DFT results

α-quartz SiO$_2$(0001) with 9.7 nm⁻² geminal silanols, after F substitution of 9.7 nm⁻² OH, 1.44 nm² slab cell | r2SCAN+rVV10 | no. of broken back bonds (whole cell) 0.0
initially clean InP(110) with 0.7 adsorbed HBr molecules per nm², 1.47 nm² slab cell | r2SCAN+rVV10 | no. of broken back bonds (whole cell) 0.0
Ir(111) slab, initially bare, with S surface coverage of 1.3 atoms per square nanometre, 0.76 nm² slab cell | r2SCAN+rVV10 | no. of broken back bonds (whole cell) 0.0
β-Si3N4(0001) with 6.0 NH2 and 6.0 NH per nm², after replacing 4.0 NH2 per nm² by Cl, 1.50 nm² cell | r2SCAN+rVV10 | no. of broken back bonds (whole cell) 0.0
Si(100)-(2×1), with one H on each dimer atom, after replacing 0.8 H per nm² by F, 1.18 nm² cell | r2SCAN+rVV10 | no. of broken back bonds (whole cell) 0.0
initially clean (10-10) surface of AlN after 2.2 N per nm² have each been replaced by 3 Br, 0.93 nm² slab cell | r2SCAN+rVV10 | no. of broken back bonds (whole cell) 0.0
a rearranged form of bare β-Ga2O3(010), after adsorbing 0.7 HF per nm², 1.37 nm² cell | r2SCAN+rVV10 (remark: a rebuilt layer, which a real surface needn't reach) | no. of broken back bonds (whole cell) 2
initially bare monoclinic ZrO$_2$ (-111) surface after exchanging 0.8 O nm⁻² for 2 Cl apiece, 1.33 nm² slab cell | r2SCAN+rVV10 | no. of broken back bonds (whole cell) 0.0
initially bare m-HfO$_2$(-111) after adsorption of 5.3 HF/nm², 1.31 nm² slab cell | r2SCAN+rVV10 (remark: a rebuilt layer, which a real surface needn't reach) | no. of broken back bonds (whole cell) 5
rearranged configuration of a-InGaZnO$_4$ with surface OH after HF adsorption at 0.9 molecules/nm², 1.16 nm² slab cell | r2SCAN+rVV10 (remark: one patch of a glass that a learned potential made) | no. of broken back bonds (whole cell) 0.0
Mo(110), with half a layer of O in threefold hollows (2×1), after adsorbing 3.6 Cl per nm², 1.12 nm² cell | r2SCAN+rVV10 (remark: a rebuilt layer, which a real surface needn't reach) | no. of broken back bonds (whole cell) 4
initially bare CoSi2(111), ending in a Si-Co-Si trilayer, after adsorbing 8.2 H per nm², 1.10 nm² slab cell | r2SCAN+rVV10 | no. of broken back bonds (whole cell) 0.0
Al$_2$O$_3$ (amorphous, OH-terminated, rearranged) with Cl substituted for OH at an areal density of 0.9 nm⁻², 1.11 nm² slab cell | r2SCAN+rVV10 (remark: one patch of a glass that a learned potential made) | no. of broken back bonds (whole cell) 0.0
N/RuAl(110) with 1.0 N atoms nm⁻² adsorbed on the originally clean surface, 1.00 nm² slab cell | r2SCAN+rVV10 (remark: r2SCAN+rVV10's magnetism here may be an artefact) | no. of broken back bonds (whole cell) 0.0
Cu(111) slab, initially bare, with N surface coverage of 9.1 atoms per square nanometre, 0.66 nm² slab cell | r2SCAN+rVV10 (remark: a rebuilt layer, which a real surface needn't reach) | no. of broken back bonds (whole cell) 37
Ni(100) slab, initially bare, with H surface coverage of 12.5 atoms per square nanometre, 0.96 nm² slab cell | r2SCAN+rVV10 | no. of broken back bonds (whole cell) 0.0
initially bare NiAl(110), after adsorbing 8.7 H per nm², 0.92 nm² cell | r2SCAN+rVV10 | no. of broken back bonds (whole cell) 0.0
Pd(110) slab, initially bare, with Cl surface coverage of 4.7 atoms per square nanometre, 0.86 nm² slab cell | r2SCAN+rVV10 (remark: its electronic state is in doubt; r2SCAN+rVV10's magnetism here may be an artefact) | no. of broken back bonds (whole cell) 0.0
Al(110) slab, initially bare, with F surface coverage of 4.4 atoms per square nanometre, 0.90 nm² slab cell | r2SCAN+rVV10 (remark: a rebuilt layer, which a real surface needn't reach) | no. of broken back bonds (whole cell) 7
Si0.5Ge0.5(100)-(2×1), with one Cl on each dimer atom, after replacing 6.5 Cl per nm² by F, 1.23 nm² cell | r2SCAN+rVV10 (remark: a rebuilt layer, which a real surface needn't reach; one random arrangement of the alloy) | no. of broken back bonds (whole cell) 8